Simulation summary

[r²SCAN] tetragonal Fe₂GaMn (space group P4/mmm): ΔE_f = -0.11 eV atom⁻¹
[r²SCAN] SrAlGeH (space group P3m1): ΔE_f = -0.61 eV atom⁻¹